Calculated properties

ThSe<sub>3</sub> (thorium triselenide) (#11) was studied in r2SCAN+rVV10 shifted to the HSE06 gap, where its refractive index n for 589 nm light polarised normal to (001) equals 2.58, its refractive index along the b axis at 589 nm equals 2.72 and its RI at 589 nm (along a) equals 3.06.

Rb<sub>2</sub>TeI<sub>2</sub>Br<sub>4</sub> (#87) was studied in r2SCAN+rVV10 shifted to the HSE06 gap, where its refractive index perpendicular to the c axis at 589 nm equals 2.43 and its c-axis refractive index at 589 nm equals 2.96.